Calculated properties

[HSE06 ΔSCF on r2SCAN geometries] amorphous InGaZnO4 (a-InGaZnO4), Ga atom (with a share of the trapped electrons; neighbours O at 1.86, 1.88 and 1.97 Å; nearest metal Zn at 2.32 Å; 2.62 Å from the defect) at an O vacancy holding one H (charge -1; as H on metal; the missing O was bonded to 1 Ga and 2 Zn; nearest metals Zn at 1.9 Å, Ga at 2.0 Å, Zn at 2.1 Å, Ga at 2.6 Å and Zn at 2.9 Å) (remark: not checked against measurements; a learned potential made the glass; metals trap two of the electrons, and in HSE06 such forms are almost never as stable as charge +1; includes a lasting rearrangement of the glass; without the cell's charged background, about 0.2 eV higher per unit of positive charge): ΔBE(Ga 2p) relative to the Ga mean in the defect-free film = -0.45 eV
[r2SCAN ΔSCF] monoclinic Ga2O3, S–H defect pair (S_O–H_i), charge +1, on the O site with 3 Ga at 1.84 to 1.94 Å, atom: Ga with 3 O at 1.81 to 1.86 Å and 1 S at 2.19 Å, 2.2 Å from the defect (remark: such values missed their lab check, which had only other elements): ΔE_B(Ga 2p) relative to the same site in the perfect lattice = 0.43 eV, Ga 2p binding energy minus its site-averaged value in the defect-free lattice = 0.48 eV, initial-state Ga 2p binding-energy shift with respect to the corresponding site in the pristine crystal = 0.71 eV, final-state term of the Ga 2p CLS (referenced to the equivalent site in the defect-free bulk) = -0.28 eV